Computed values

TaSi2 (P6222), C on Si's site by r²SCAN + defect scattering theory (remark: not checked against measurements) → average residual resistivity per at.% over crystal directions, dilute limit 16.3 μΩ cm per at.%, a-axis residual resistivity per atomic percent in the dilute limit 19.3 μΩ cm per at.%, specific residual resistivity along the c axis (dilute limit) 10.4 μΩ cm per at.%
Ti5Si3 (P63/mcm, no. 193), Cl interstitial by RPBE + defect scattering theory (remark: not checked against measurements; only the initial slope, as a whole at.% may add far less) → average residual resistivity per at.% over crystal directions, dilute limit 26.3 μΩ cm per at.%
Ir (Fm-3m, no. 225), Se at a substitutional site by LAK + defect scattering theory → dilute-limit defect resistivity per at.% 5.33 μΩ cm per at.%
NiAl (Pm-3m, no. 221), Al-site vacancy by r²SCAN + defect scattering theory (remark: not checked against measurements) → dilute-limit defect resistivity per at.% 5.17 μΩ cm per at.%